DFT results

At the HSE06 level, tetragonal Cs2WBr6 [I4/mmm] shows a calculated E_gap of 1.2 eV.
At the HSE06 level, hexagonal ZrI3 [P-62m] shows a calculated E_gap of 1.1 eV.
Experimentally, BiSeI (Pnma) has a band gap of 1.32 eV (SbSI type). At the HSE06 level, orthorhombic BiSeI [Pnma] shows a calculated E_gap of 2.2 eV.
According to r2SCAN, monoclinic La2CuTiO6 [P21/c] has a calculated E_gap of 0.7 eV.
According to r2SCAN, LiBeH3 [C2221] has a calculated E_gap of 5.1 eV.
At the r2SCAN level, monoclinic LiAlH4 [Cc] shows a calculated E_gap of 6.0 eV.
According to r2SCAN, cubic Yb2ZnPb [Fm-3m] (no spin) has a calculated E_gap of 0.0 eV.
When BaSnS2 (P21/c) is measured, the band gap is 2.4 eV (monoclinic). According to r²SCAN+rVV10, monoclinic BaSnS2 [P21/c] has a calculated E_gap of 2.0 eV.
According to HSE06, orthorhombic MgBeTe2 [Pna21] has a calculated E_gap of 3.2 eV.
According to HSE06, hexagonal CsK2Cd3As3 [P63/mcm] has a calculated E_gap of 0.5 eV.
According to r2SCAN, monoclinic ThO(CN2) [P21/m] has a calculated E_gap of 3.1 eV.
At the HSE06 level, rhombohedral AgSnBr3 [R3c] shows a calculated E_gap of 3.1 eV.